How well do first-principles methods describe CdSe (Fm-3m)?

### Bulk modulus
| source | value | notes |
|---|---|---|
| PET-OMAD-S (machine-learned potential) | 66.09 GPa | calculated |
| SCAN | 75.66 GPa | calculated |
| RPBE | 53.52 GPa | calculated |
| rev-vdW-DF2 | 65.62 GPa | calculated |
| MACE-MPA-0 (machine-learned potential) | 56.94 GPa | calculated |
| PW91 | 63.11 GPa | calculated |
| SevenNet-l3i5 (machine-learned potential) | 64.61 GPa | calculated |
| DFT-PBEsol | 72.02 GPa | calculated |
| DFT-r2SCAN | 70 GPa | calculated |
| r²SCAN+rVV10 | 74 GPa | calculated |
| optB88-vdW | 61.82 GPa | calculated |
| PET-OMat-S (machine-learned potential) | 61.81 GPa | calculated |
| DFT (LDA) | 79.59 GPa | calculated |
| DFT-PBE | 61.03 GPa | calculated |
| lab | 74 GPa | 6-coordinate, high-pressure phase |